MACE-MPA-0 (machine-learned potential) gives LaScB2Se6 (R-3) an energy of formation of -0.9 eV per atom.

DFT (PBE) gives NaAg3I4 (P-43m) an energy of formation of -0.6 eV per atom.

SevenNet-0 (machine-learned potential) gives Ti2TaNbN4 (Pmm2) an energy of formation of -1.4 eV per atom.

DFT (PBE) predicts that Ni2MoWSi8 (C222) has an energy of formation of 0.0 eV per atom.

rev-vdW-DF2 predicts that W2SSe3 (P-3m1) (P-3m1 order with 20% unlike pairs) has an energy of formation of -0.7 eV per atom.

DFT (PBEsol) predicts that Ca2SnTeO6 (C2/m) (remark: doubtful: it includes the strain energy of another functional's geometry) has an energy of formation of -2.0 eV per atom.

DFT (PBE) predicts that ScAlO3 (R32) has an energy of formation of -3.2 eV per atom.

DFT (PBEsol) predicts that LiMgPdHg (F-43m) has an energy of formation of -0.5 eV per atom.

PET-MAD-S 1.6 (machine-learned potential) predicts that Pt4Bi7Sb (R3) has an energy of formation of -0.3 eV per atom.

MACE-MPA-0 (machine-learned potential) gives Re4SSe5Te2 (Pm) (remark: doubtful: it includes the strain energy of another functional's geometry) an energy of formation of -0.2 eV per atom.

DFT (PBE) predicts that Ge2SbScSe5 (P3m1) (remark: doubtful: it includes the strain energy of another functional's geometry) has an energy of formation of -0.6 eV per atom.

DFT (PBEsol) gives KLiTa2O6 (C2) an energy of formation of -2.7 eV per atom.

DFT (r2SCAN) gives HfSi3C2Ge2 (P3m1) (remark: doubtful: it includes the strain energy of another functional's geometry) an energy of formation of 0.2 eV per atom.

PBE+D3(BJ) predicts that Nb2S2SeTe (P3m1) has an energy of formation of -0.9 eV per atom.

DFT (LDA) gives Ru6GeAs (R-3m) an energy of formation of 0.2 eV per atom.

LAK gives AgAlSeS (I2_12_12_1) an energy of formation of -0.9 eV per atom.

WC predicts that α-Mg3Bi2 (P-3m1) has an energy of formation of -0.3 eV per atom. In experiments on it, the formation enthalpy is -36.5 kcal/mol, or -0.317 eV/atom.

PET-MAD-S 1.6 (machine-learned potential) gives TiTaAl6 (P4/mmm) an energy of formation of -0.4 eV per atom.

rVV10 predicts that B6N5P (R32) has an energy of formation of -0.9 eV per atom.

DFT (PBEsol) gives CoGe (P6_3/mmc) an energy of formation of -0.2 eV per atom.

DFT (PBE) gives Ta2NbSi6 (C222) an energy of formation of -0.5 eV per atom.

DFT (PBEsol) gives ZrSi2C3 (I-4m2) an energy of formation of 0.0 eV per atom.

vdW-DF-cx gives HfZr3O8 (P-4m2) (remark: doubtful: it includes the strain energy of another functional's geometry) an energy of formation of -3.7 eV per atom.

DFT (r2SCAN) gives NiSi2 (I4/mmm) an energy of formation of 0.1 eV per atom. In experiments on NiSi2 (Fm-3m), the formation enthalpy is -87 kJ/mol.